Simulation summary

- β-Si<sub>3</sub>N<sub>4</sub>, Sc<sub>Si</sub> center: DD-RSH-CAM distance between Sc and its nearest neighbor N in the -3 charge state 1.99 Å, distance of the Sc atom from the lattice site, charge -3 0.30 Å
- hexagonal BN, Sc<sub>B</sub> center: r²SCAN+rVV10 distance between Sc and its nearest neighbor N in the +1 charge state 1.95 Å, distance of the Sc atom from the lattice site, charge +1 1.21 Å, distance between Sc and its nearest neighbor N in the -1 charge state 1.96 Å, distance of the Sc atom from the lattice site, charge -1 1.06 Å